| Formula | Symmetry | Case | Theory | Remark | Formation energy [eV/atom] |
|---|---|---|---|---|---|
| Mo1 O6 W1 | No. 65 | - | TPSS | doubtful: it includes the strain energy of another functional's geometry | -1.9 |
| Al1 In1 Mn2 | No. 123 | - | GGA-PBEsol | - | 0.1 |
| Cd3 Te7 Zn4 | No. 8 | - | SevenNet-l3i5 (machine-learned potential) | - | -0.5 |
| C4 Mo1 Nb3 | No. 139 | - | MS1 | - | -0.3 |
| PbCd4S5 | I4/mmm | - | r²SCAN | - | -0.7 |
| Bi1 Mg2 O6 Sb1 | No. 148 | - | HSE | - | -1.9 |
| Cu8 Zr1 | No. 139 | - | SevenNet-l3i5 (machine-learned potential) | - | 0.0 |
| In2 Mg3 Pt2 | No. 166 | - | BEEF-vdW | - | -0.5 |
| Mg2Sb2O7 | P-1 | - | r²SCAN | doubtful | -2.1 |
| Al2 As1 In1 P2 | No. 44 | - | PET-OMAD-S (machine-learned potential) | - | -0.4 |
| Al8 W1 | No. 139 | - | HSE | - | 0.0 |
| Al2 Ga2 O8 Sn1 | No. 12 | - | r²SCAN | - | -2.5 |
| Al1 As5 B2 Ga2 | No. 44 | - | r²SCAN | - | -0.2 |
| Au5 Zn1 | No. 189 | - | HSE | doubtful: it includes the strain energy of another functional's geometry | -0.1 |
| Hg3HfSe2Br6 | P21/c | - | HSE | - | -1.0 |
| As2 Ga3 In1 P1 Sb1 | No. 1 | - | LDA | doubtful: it includes the strain energy of another functional's geometry | -0.2 |
| Hf2Ni4ZnGa | P-3m1 | - | GGA-PBEsol | - | -0.5 |
| Ag4PdCu3 | C2/m | - | SevenNet-0 (machine-learned potential) | - | 0.1 |
| Ga1 Ge1 S3 | No. 162 | - | vdW-DF3-opt2 | - | -0.5 |
| Mo1 N2 Nb1 | No. 164 | - | GGA-PBEsol | - | -0.9 |
| In2 Ru8 Sc5 Zr1 | No. 10 | - | GGA-PBEsol | - | -0.4 |
| Ca1 Cr1 F6 | No. 225 | - | GGA-PBEsol | - | -3.0 |
| Ge2 Ni1 Y1 | No. 63 | - | r²SCAN | - | -0.8 |
| Al2 Ge4 La2 Sr1 | No. 2 | P-1 configuration | HSE | doubtful: it includes the strain energy of another functional's geometry | -0.6 |
| ScTaAu8 | P4/m | - | GGA-PBEsol | - | -0.3 |
| Al4 As6 Bi1 Ga4 Sb1 | No. 6 | - | r²SCAN | - | -0.4 |
| Co1 Mn1 Pt1 Sn1 | No. 216 | - | MACE-MPA-0 (machine-learned potential) | - | -0.2 |
| Ag2 S1 Te1 | No. 36 | - | vdW-DF-cx | doubtful: it includes the strain energy of another functional's geometry | 0.0 |
| B2 In1 N1 Sb2 | No. 156 | - | PET-MAD-S 1.6 (machine-learned potential) | - | 0.1 |
| CaCo2Si2 | I4/mmm | - | RPA@r²SCAN | - | -0.5 |
| ScAuIn | P-62m | - | GGA-PBEsol | - | -0.7 |
| Re3S4Te2 | P3m1 | - | r²SCAN+D3(BJ) | - | -0.2 |